DFT results

Formula & Case & Method & Remark & Common logarithm of the fraction of sites occupied by the intact molecule at equilibrium at 250 °C, disregarding reactions \\
\hline
amorphous Si3N4 with 4.3 NH2 and 4.3 NH per nm² & Mo(CO)6 adsorbed on a full inhibitor layer of trichloro(propyl)silane (bound by Si(nPr)Cl3 + H* → SiC3H7Cl2* + HCl; 2.6 per nm²), 1.16 nm² cell, gas at 10 Pa & transition-state theory on ωB97M-V//r2SCAN+rVV10 & not checked against measurements; one patch of a glass that a learned potential made; the slab has a lower form; with estimated vibrations & -6.8 \\